DFT results

We ran r²SCAN on interstitial C next to interstitial O in 4H-SiC (P63mc) (4H polytype, charge 0, on the C site with 4 Si at 1.88 to 1.90 Å) (remark: such values missed their lab check; the frozen core may make Si's shifts 10 to 20% too large) and found that its initial-state Si 2p BE shift vs. pristine bulk (one atom, 1.3 Å from defect center) is -0.10 eV, its initial-state Si 2p BE shift vs. pristine bulk (one atom, 2.3 Å from defect center) is -0.28 eV, its initial-state Si 2p BE shift vs. pristine bulk (one atom, 2.6 Å from defect center) is -0.26 eV, its initial-state Si 2p BE shift vs. pristine bulk (one atom, 2.8 Å from defect center) is 0.57 eV, its initial-state Si 2p core-level binding-energy shift relative to the perfect crystal (single atom 3.0 Å from the defect center, lower value of the 2 inequivalent sites at that distance) is -0.26 eV and its initial-state Si 2p core-level binding energy shift relative to the pristine crystal for an atom 3.0 Å from the defect center (higher value of 2 inequivalent site types at that distance) is 0.13 eV. We ran r²SCAN on a germanium–nitrogen defect pair (Ge<sub>Si</sub>–N<sub>i</sub>) in Si (charge -1) (remark: such values missed their lab check; one k-point can split like atoms by about 0.3 eV; the frozen core may make Si's shifts 10 to 20% too large) and found that its initial-state Si 2p BE shift vs. pristine bulk (one atom, 1.1 Å from defect center) is -0.82 eV, its initial-state Si 2p BE shift vs. pristine bulk (one atom, 2.7 Å from defect center) is -0.86 eV, its initial-state Si 2p BE shift vs. pristine bulk (one atom, 2.9 Å from defect center) is -0.61 eV, its initial-state Si 2p core-level binding-energy shift relative to the perfect crystal (single atom 3.1 Å from the defect center, lower value of the 2 inequivalent sites at that distance) is -0.58 eV, its initial-state Si 2p core-level binding energy shift relative to the pristine crystal for an atom 3.1 Å from the defect center (higher value of 2 inequivalent site types at that distance) is -0.17 eV and its initial-state Si 2p BE shift vs. pristine bulk (one atom, 3.3 Å from defect center) is -0.17 eV. We ran r²SCAN on B on Si's site next to interstitial H in alpha-quartz SiO2 (P3221) (charge 0) (remark: such values missed their lab check) and found that its initial-state Si 2p BE shift vs. pristine bulk (one atom, 3.1 Å from defect center) is 0.02 eV, its initial-state O 1s BE shift vs. pristine bulk (one atom, 3.3 Å from defect center) is 0.30 eV, its initial-state Si 2p BE shift vs. pristine bulk (one atom, 3.5 Å from defect center) is -0.05 eV, its initial-state O 1s BE shift vs. pristine bulk (one atom, 3.5 Å from defect center) is 0.13 eV, its initial-state O 1s BE shift vs. pristine bulk (one atom, 3.7 Å from defect center) is -0.05 eV and its initial-state O 1s BE shift vs. pristine bulk (one atom, 3.9 Å from defect center) is 0.06 eV. We ran r²SCAN on interstitial silicon (Si<sub>i</sub>) in beta-N<sub>4</sub>Si<sub>3</sub> (charge +2) (remark: such values missed their lab check; the frozen core may make Si's shifts 10 to 20% too large) and found that its initial-state Si 2p BE shift vs. pristine bulk (one atom, 0.0 Å from defect center) is 1.69 eV, its initial-state Si 2p BE shift vs. pristine bulk (one atom, 2.6 Å from defect center) is 1.61 eV, its initial-state Si 2p BE shift vs. pristine bulk (one atom, 2.7 Å from defect center) is 1.42 eV, its initial-state Si 2p BE shift vs. pristine bulk (one atom, 2.8 Å from defect center) is 1.38 eV, its initial-state Si 2p BE shift vs. pristine bulk (one atom, 3.0 Å from defect center) is 1.04 eV and its initial-state Si 2p core-level binding-energy shift relative to the perfect crystal (single atom 3.1 Å from the defect center, lower value of the 2 inequivalent sites at that distance) is 0.88 eV. We ran r²SCAN on an oxygen-site vacancy (V<sub>O</sub>) in sinoite (N<sub>2</sub>OSi<sub>2</sub>) (charge -2) (remark: such values missed their lab check; the frozen core may make Si's shifts 10 to 20% too large) and found that its initial-state Si 2p BE shift vs. pristine bulk (one atom, 1.2 Å from defect center) is -2.44 eV, its initial-state Si 2p BE shift vs. pristine bulk (one atom, 1.3 Å from defect center) is -1.70 eV, its initial-state Si 2p BE shift vs. pristine bulk (one atom, 3.0 Å from defect center) is -1.96 eV, its initial-state Si 2p BE shift vs. pristine bulk (one atom, 3.3 Å from defect center) is -1.29 eV, its Si 2p E<sub>B</sub>(defective) − E<sub>B</sub>(pristine), initial state only, single atom, 3rd highest value of 3 kinds of site at 3.6 Å from the defect centre is -1.48 eV and its initial-state Si 2p core-level binding energy shift relative to the pristine crystal for an atom 3.6 Å from the defect center (2nd highest value among 3 inequivalent site types at that distance) is -1.34 eV.